DFT results

formula  symmetry  method  result
AuBi$_2$I  P6$_3$/mmc, no. 194  r2SCAN meta-GGA  heat of formation -0.15 eV/atom
La$_2$PdSi$_3$  P6/mmm, no. 191  r2SCAN meta-GGA  magnetization M 0.00 Bohr magnetons per atom